Formula	Space group	Case	Theory	Remark	Result
hafnon (HfSiO₄)	-	copper dopant on a hafnium site (Cu_Hf), charge -2, spin 1/2, about C2v symmetry, nucleus: Cu with 4 O at 2.06 to 2.11 Å, part of the defect and with the most spin	HSE06	-	net spin on the atom (in its Voronoi cell) 0.848 electrons; net s spin on the atom (in its PAW sphere) 0.009 electrons; net d spin on the atom (in its PAW sphere) 0.845 electrons
cubic SrTiO₃	Pm3̄m	erbium dopant on a strontium site (Er_Sr)	r2SCAN	-	Bader charge of the Er atom (defect charge +1) 2.23 e
α-quartz GeO₂	-	vacancy-hafnium pair (V_Ge–Hf_Ge), charge 0, atom: Hf with 5 O at 1.94 to 2.74 Å, part of the defect	HSE06 ΔSCF on r2SCAN geometries	such values missed their lab check, which had only other elements; the frozen core may make Hf's shifts 10 to 20% too large	core-level Hf 4f binding-energy shift (relative to Hf on Ge's site at charge 0) 0.42 eV
2H-MoSe2 (P63/mmc) with Mn on 4.17% of the Mo sites (6.7×10²⁰ cm⁻³)	-	bulk layered crystal, periodic array of neutral dopants, at the undoped r2SCAN+rVV10 lattice, site symmetry mm2	r2SCAN+rVV10	not checked against measurements; another form is close in energy, and other methods may prefer it	mean linear lattice strain if the cell were freed -0.014 %; lattice strain along c if the cell were freed -0.161 %; lattice strain perpendicular to c if the cell were freed 0.060 %; linear lattice strain per dopant density -0.20 Å³; calculated change in the band gap from the dopants' lattice strain alone -0.009 eV
reaction Al(acac)(CH3)* → Al(CH3)* + acac* on Al/Cu-terminated η2-CuAl(001) (axes b < c < a)	-	acac: acetylacetonate	rev-vdW-DF2	-	Al-O distance in the transition state (breaking bond) 3.25 Å; magnitude of the transition state's imaginary frequency (rigid slab) 43 cm-1; zero-point correction to the forward barrier -0.03 eV
Sn-doped MgZnO₂ (Pmc2₁), 6.25% Sn_Mg, 1.3×10²¹ cm⁻³	-	ordered alloy, periodic dopants in charge state q = 0, undoped lattice parameters from r2SCAN, w/o SOC	TASK on r2SCAN geometries	not checked against measurements	band velocity relative to the undoped band's (corrected for the array's band folding, conduction band, at the level that one electron per dopant would reach) 0.79; spectral weight kept by the unfolded band (conduction band, at the level that one electron per dopant would reach) 71 %; share of the band on Sn (conduction band, at the level that one electron per dopant would reach) 8.5 %; share of the band on the replaced atom before doping (conduction band, at the level that one electron per dopant would reach) 0.5 %
thermal ALD of TiSi on Si-terminated TiSi(210) (axes b < c < a) from TiBr4, then SiH3CH3	-	doses: 10 Pa for 2 s then 100 Pa for 10 s, with 5 s purges	a mean-field microkinetic model on optB88-vdW//rev-vdW-DF2 (worse than guessing on published processes)	this model missed its lab check; saturation is unsure, as dense layers rebuild the surface; no growth of TiSi, with solid C favoured; that may be false, as this functional puts deposition too far uphill	net Si growth per cycle (400 °C) 0.00 atoms/nm²; net Ti growth per cycle (400 °C) 0.00 atoms/nm²
amorphous Ga-Zn oxide (Ga:Zn = 1:5)	-	Zn atom (with a share of the trapped electrons; neighbours O at 1.99, 2.02 and 2.31 Å; nearest metal Zn at 2.42 Å; 3.27 Å from the defect) at interstitial H (charge -1; as a hydroxyl; nearest metals Zn at 2.5 Å, Zn at 2.5 Å, Zn at 3.3 Å, Zn at 3.4 Å and Zn at 3.6 Å)	HSE06 on r2SCAN geometries	such values missed their lab check; a learned potential made the glass; it may ionize in a larger cell; metals trap two of the electrons, and in HSE06 such forms are almost never as stable as charge +1	quadrupole coupling C_Q of ⁶⁷Zn 22.5 MHz; field-gradient asymmetry η 0.25
pristine β-Ga₂O₃(010)	-	F atom (bonded to 2 Ga of the surface; one of 3 alike) of reacted NF3 (split into NO (with O from the slab, with no bond to the surface) and 3 × F (on Ga)), coverage 0.73 × 10¹⁴ cm⁻²	r2SCAN ΔSCF on r2SCAN+rVV10 geometries	its lab check passed, but had no case like this; the surface is metastable, as it has a lower form; other products may be lower	core-level F 1s binding energy (from the vacuum level of the adsorbate-free surface, calibrated to one measured line) 691.18 eV
wurtzite ZnO	P63mc	Cr on Zn's site, charge +2, 2 unpaired electrons, no free-carrier scattering, 1e20 defects/cm³, 300 K, relaxation-time approximation	HSE06 (partly with r2SCAN force constants) + T-matrix and Boltzmann transport	the same calculation in r2SCAN missed its lab check on dopants that give free carriers; the defect's scattering is probably a little low; leaves out scattering by the defect's spin or reorientation	phonon frequency (below which 50% of the heat is carried) 1.8 THz; phonon mean free path (below which 50% of the heat is carried) 190 nm
ordered Hf₀.₅Zr₀.₅O₂	Pc	vacancy-yttrium pair (V_O–Y_Zr), O position, neighbour shell 1 Hf + 2 Zr averaging 2.11 Å, spin moment 0 μB at q = +1, 1 μB at q = 0	r2SCAN	such energies were too low in their lab check	vertical emission energy if radiative (electron capture at charge +1) 0.30 eV; vertical photoionization energy (electron release from charge 0) 2.50 eV
amorphous Ga-Zn-O with Ga:Zn = 1:1	-	Ga atom (bonded to 5 O at 1.86 to 2.04 Å), pristine, quenched model 7	HSE06 on r2SCAN geometries	such values missed their lab check; a learned potential made the glass	quadrupole coupling C_Q of ⁷¹Ga -12.1 MHz
surface reaction CH₃CHCH₂* → CH₂CHCH₂* + H* over PtSi(011), Si-terminated, axes b < a < c, with a preadsorbed Pt density of 12.7 per nm²	-	surface cell area 1.58 nm²	harmonic transition-state theory on RPBE//rev-vdW-DF2	the surface itself rearranges; the layer rearranges into a lower form than its reference; the layer has a lower arrangement that the search missed; counts from the reactant's rearranged layer; the layer is metastable	log10 of the forward rate constant in s⁻¹ (200 °C) 5.7; log10 of the forward rate constant in s⁻¹ (300 °C) 6.9; log10 of the forward rate constant in s⁻¹ (400 °C) 7.8
alpha-Al₂O₃	R3̄c	rhenium dopant on an aluminum site (Re_Al), total magnetic moment 1 μB for q = -3 and 0 μB for q = -4	HSE06	one charge is never the lowest (negative U); an unsure charge correction; such energies were too low in their lab check	vertical photoionization energy (electron release from charge -4) 2.56 eV; vertical emission energy if radiative (hole capture at charge -4) 5.56 eV
initially bare Si(100), with buckled dimers (p(2×2)), after adding 16.9 F per nm²	-	one impact of a neutral 25 eV Ar atom, incident along the normal, aimed at a point 0.1 Å from the highest Si atom, on a line that passes 1.43 Å from F 0.7 Å above the top and 1.53 Å from F 0.7 Å above the top, slab at 0 K, at the moment of the greatest force on the projectile	r2SCAN molecular dynamics	one trajectory, not a mean	force on the projectile 41.0 eV/Å; distance from the projectile to the nearest Si atom 1.57 Å; depth of the projectile (below the host's highest atom, negative above it) -1.48 Å
Ga vacancy near the GaN(0001)/HfO₂ interface	-	6.1 Å into the GaN from interface 1 (Ga-face (0001) GaN against HfO₂), site bonded to 4 N	HSE06	one site in one model; the defect moves or rebonds away from this site; this method missed its lab check	effective correlation energy U (charge +3) 0.82 eV